Computed values

[rev-vdW-DF2//r2SCAN+rVV10] GaN(10-10) whose top Ga and N atoms carry one OH and one H respectively, after adsorbing 8.1 HCl per nm², removal of one surface atom as NH3(g), 0.99 nm² surface cell (remark: not checked against measurements; a rebuilt layer, which a real surface needn't reach; an upper bound): minimum removal energy over the sites sampled, any ligands coming from the surface = 2.70 eV
[r2SCAN+rVV10] cation–anion co-doped tetragonal ZrO2 (P42/nmc) with Y on 3.12% of cation sites and H on 1.56% of anion sites, no applied stress, one SQS realization with cell contents Zr31YO63H: mass density = 6.050 g cm⁻³, effective polar phonon frequency = 213 cm^-1